Computed values

| compound | system | theory | remark | result |
|---|---|---|---|---|
| polar orthorhombic (Pca21) HfO<sub>2</sub> with Gd on 6.25% of the cation sites and compensating vacancies on 1.56% of the O sites | ε<sub>xx</sub> = ε<sub>yy</sub> = 0% referred to the polar phase's (111) plane, this phase's own lowest-energy orientation, one SQS realization, Hf<sub>30</sub>Gd<sub>2</sub>O<sub>63</sub> | r2SCAN+rVV10 | - | effective coordination number of Gd 6.4; average bond distance of Gd to its bonded neighbors 2.291 angstrom; effective coordination number of Hf 6.7; average bond distance of Hf to its bonded neighbors 2.129 angstrom; effective coordination number of O 3.4; average bond distance of O to its bonded neighbors 2.134 angstrom |
| antipolar Pbca-Hf<sub>0.5</sub>Zr<sub>0.5</sub>O<sub>2</sub> with 12.5% of the host cations replaced by thulium and 3.12% of the oxygen sites left vacant to compensate | zero stress, one Hf<sub>14</sub>Zr<sub>14</sub>Tm<sub>4</sub>O<sub>62</sub> special quasirandom structure (SQS) | r2SCAN+rVV10 | - | effective coordination number of O 3.4; average bond distance of O to its bonded neighbors 2.143 angstrom |
| gas-phase reaction Hf(MeCp)2(CH3)2 + Si(O)(OSiH3)2 → Hf(OSi(OSiH3)2(cyclo[C(CH3)CHCHCHCH]))(MeCp)(CH3)2 | second reactant: a molecular model of a silanone, which is an Si=O; surface modeled: silica | transition-state theory with Eckart tunneling on r2SCAN-D4//ωB97X-D3(BJ) | not checked against measurements; a lower saddle may exist | log10 of the high-pressure-limit rate constant (cm³ molecule⁻¹ s⁻¹) at 100 °C -21.1; log10 of the high-pressure-limit rate constant (cm³ molecule⁻¹ s⁻¹) at 200 °C -20.4; log10 of the high-pressure-limit rate constant (cm³ molecule⁻¹ s⁻¹) at 300 °C -20.0; log10 of the high-pressure-limit rate constant (cm³ molecule⁻¹ s⁻¹) at 400 °C -19.6 |
| AlN(0001) with a 75:25 NH<sub>2</sub>/NH<sub>3</sub> termination of the top Al atoms | recoil ejection of Al(NH2) from the surface, outward normal recoil of the entire Al(NH<sub>2</sub>) group, E = 13.92 eV (3 Al-N bonds to the substrate, Al depth 2.42 Å from the topmost atom), 1.00 nm² lateral cell, 0 K, 1 trajectory, ejected fragment = kicked atoms + ligands carried along − any that split off | r2SCAN molecular dynamics | may be off, as the trajectory didn't conserve energy well | surface-normal kinetic energy of the escaping fragment at 372.81 fs 0.45 eV; surface-normal kinetic energy of the escaping fragment at 416.59 fs 0.32 eV |